DFT results

α-cristobalite SiO2(101) surface with 4.9 single silanol groups per nm², band of the Si-O stretch of OH bonded to Si (mixed with the motion of the slab's own bonds; 2 modes per cell) at the reacting site before the step O-HfCl3* + tBuOH → O-HfCl2(OtBu)* + HCl (earlier: HfCl4 binds at O-H and loses Cl as HCl), 1.6 nm² surface cell by r2SCAN+rVV10 -> mean length of the stretching bonds 1.615 Å, Cartesian force constant between the bond's two atoms (along the bond) 28.7 eV/Å², share of the named motion in the band 70 %
β-Si3N4(0001) functionalized with NH2 at 6.0/nm² and NH at 6.0/nm², band of the symmetric N-H stretch of weakly hydrogen-bonded NH2 bonded to Si (one mode per cell) at the reacting site after the step N-H* + Hf(NEtMe)4 → N-Hf(NEtMe)3* + HNEtMe, 1.5 nm² surface cell by DFT-PBEsol (remark: the product may have lower forms) -> mean length of the stretching bonds 1.022 Å